Simulation summary

When HfV3Si2C6 (space group P3m1, No. 156) is calculated with r2SCAN meta-GGA, the V/N is 11.7 Å3/atom.
We ran optB86b-vdW on Ba3Mg2Zn (space group P4/mmm) (remark: doubtful: it includes the strain energy of another functional's geometry) and found that its ΔHf is -0.12 eV/atom.